## trigonal barium antimonate (P-31m)
DFT-r2SCAN results
enthalpy of formation: -2.08 eV per atom

## W4Ni2Rh3Ir7 (Pm), (010) surface, no spin
DFT-r2SCAN results
surface energy per unit area: 2.78 J/m2

## Ta3Si (Cmcm)
DFT-r2SCAN results
theoretical VBM–CBM gap: 0.00 eV
experimental value: Ta3Si (A15, Pm-3n): band gap = 0 eV (a metal, no gap)

## hexagonal Nb4AlC2 (P6_3/mmc)
DFT-r2SCAN results
volume per atom: 14.4 Å^3/atom

## tetragonal Ta3Co2Ni4 (I4/mmm)
DFT-r2SCAN results
ρ: 12.74 g/cm³
decomposition energy (negative if stable): 56 meV atom⁻¹
cohesive energy of the solid: 5.99 eV per atom
total DOS at the Fermi energy: 0.56 per eV per atom

## orthorhombic LaTi3NbN5 (Pmmn), (001)-oriented surface
DFT-r2SCAN results
workfunction: 1.80 eV

## monoclinic Ba10Tb20O39(O2) (Pm)
DFT-r2SCAN results
enthalpy of formation: -3.51 eV per atom

## orthorhombic ScAl3C3 (Pnma)
G0W0 from r2SCAN results
theoretical Eg^dir (G0W0+SOC): 1.13 eV
theoretical energy difference between the lowest direct and fundamental quasiparticle gaps (G₀W₀ including spin–orbit coupling): 0.09 eV